Task: estimate the vdW-DF-cx result for the (100) surface of BaCu2P2 (P4/nmm) (8.5 Å film).
Answer: work function 3.66 eV

Task: estimate the DFT-LDA result for a (1 1 0) slab of ZrNb2Mo intermetallic (P4/mmm, No. 123) (film thickness 6.8 Å).
Answer: work function 4.06 eV

Task: estimate the HSE12 result for a (11-20) slab of TiNb2Ru3 intermetallic (P-3m1, No. 164) (film thickness 4.4 Å).
Answer: work function 4.43 eV

Q: What does r²SCAN+rVV10 give for a (11-20) slab of SrPtPdO6 (strontium platinum palladium oxide) (P312, No. 149) (film thickness 7.8 Å)?
A: The work function is 6.48 eV.

Task: estimate the r2SCAN meta-GGA result for a (11-20) slab of SrCaPtAl intermetallic (R3m, No. 160) (film thickness 8.6 Å).
Answer: work function 3.17 eV

Task: estimate the r2SCAN meta-GGA result for a (110) film of WIr (about 8 Å thick, with Rh for the outermost Ir).
Answer: work function 4.24 eV

Task: estimate the HSE06 hybrid DFT result for a P substitutional on Te in a sheet of ScTeI (1 in every 12 substituted) (remark: doubtful: the k-mesh, or the interpolation on it, may be too coarse).
Answer: work function 5.46 eV

Q: What does r²SCAN+SOC give for a (1 1 0) slab of Ba4AuAg2 intermetallic (C2/m, No. 12) (film thickness 13.8 Å)?
A: The work function is 2.33 eV.

Q: What does HISS give for a (100)-oriented slab of Zr2Ge (zirconium germanide) (roughly 10 angstroms thick)?
A: The work function is 3.74 eV.

Task: estimate the DFT (PBEsol) result for a (1 1 0) slab of RhPt4 intermetallic (I4/m, No. 87) (film thickness 4.4 Å).
Answer: work function 5.58 eV

Q: What does SOGGA give for a (1 0 0) slab of MoNiSi (molybdenum nickel silicide) (Pnma, No. 62) (film thickness 6.0 Å)?
A: The work function is 4.77 eV.

Task: estimate the r2SCAN meta-GGA result for the (001) surface of SrRh2As2 (P21/c) (12.6 Å film).
Answer: work function 4.08 eV

Task: estimate the r2SCAN meta-GGA result for a (1 0 0) slab of CeFe2P2 (cerium iron phosphide) (I4/mmm, No. 139) (film thickness 3.8 Å).
Answer: work function 4.63 eV

Q: What does HISS give for a (0 0 1) slab of Fe3N2 (iron nitride) (Pnma, No. 62) (film thickness 16.5 Å) (remark: doubtful: this k-mesh is coarse for a metal)?
A: The work function is 4.33 eV.

Q: What does r²SCAN+rVV10 give for the (001) surface of CaRuO3 (Pnma) (5.3 Å film)?
A: The work function is 4.06 eV.

Q: What does MS-B86bl give for the (10-10) surface of In3PAs2 (P-3m1) (3.4 Å film)?
A: The work function is 4.30 eV.

Q: What does r2SCAN meta-GGA give for a (1 0 0) slab of CuAuSn intermetallic (I4/mmm, No. 139) (film thickness 8.2 Å) (remark: doubtful: the k-mesh, or the interpolation on it, may be too coarse)?
A: The work function is 4.46 eV.

Task: estimate the DFT-LDA result for a (001) film of Ti2Rh3 (about 8 Å thick, with Ir for the outermost Rh).
Answer: work function 4.95 eV

Task: estimate the HSE06 hybrid DFT result for the (11-20) surface of Ru2Ir2CuAl3 (R-3m) (6.3 Å film).
Answer: work function 4.92 eV

Q: What does r²SCAN+SOC give for the (100) surface of CaIrSn3 (I4mm) (4.7 Å film)?
A: The work function is 4.07 eV.

Task: estimate the HSE06 hybrid DFT result for a (10-10)-oriented slab of Ta2W9Mo intermetallic (roughly 8 Å in thickness, a {211} face of the cubic parent, outermost tungsten substituted with cobalt) (remark: doubtful).
Answer: work function 4.14 eV

Q: What does DFT-LDA give for a (0 1 0) slab of RbO2 (rubidium oxide) (C2/c, No. 15) (film thickness 6.8 Å)?
A: The work function is 3.59 eV.

Task: estimate the N12 result for a (1 1 0) slab of Ti5Pd3 intermetallic (P4/mmm, No. 123) (film thickness 8.2 Å).
Answer: work function 3.69 eV

Task: estimate the HSE06 hybrid DFT result for a (1 0 0) slab of Ag3SiTe4 (I-42m, No. 121) (film thickness 9.2 Å) (remark: doubtful: the cells may differ in a second way, such as a distortion that only some of them made, so their differences needn't come from the stated change).
Answer: work function 4.49 eV